When hexagonal C₂InSiZr₄ (P6̄m2) is calculated with r2SCAN, the mean interband ε2 from 800 to 2500 nm is 29.
When tetragonal BiRh₄Sn₃Sr₂ (P4̄m2) is calculated with r2SCAN, the states at the Fermi level per eV per atom of its element (Sr 4d) is 0.42, the states at the Fermi level per eV per atom of its element (Rh 4d) is 0.60, the states at the Fermi level per eV per atom of its element (Sn 5s) is 0.057, the states at the Fermi level per eV per atom of its element (Sn 5p) is 0.43, the states at the Fermi level per eV per atom of its element (Bi 6s) is 0.054 and the states at the Fermi level per eV per atom of its element (Bi 6p) is 0.48.
We ran r²SCAN+rVV10 on CsGa2Bi2 (I4/mmm) and found that its electrons per atom (filled shells, Cs 5p) is 6.0, its band centre from the Fermi level (filled shells, Cs 5p) is -10.05 eV, its electrons per atom (filled shells, Ga 4s) is 1.3, its band centre from the Fermi level (filled shells, Ga 4s) is -5.76 eV, its electrons per atom (filled shells, Ga 4p) is 1.8 and its electrons per atom (filled shells, Bi 6s) is 1.7.
We ran r2SCAN on orthorhombic IrPd₃V₂ (Pmm2) and found that its formation energy is -0.31 eV per atom.